Hf2WSi3C6 (P3m1) by PBEsol -> average volume per atom 12.4 A^3/atom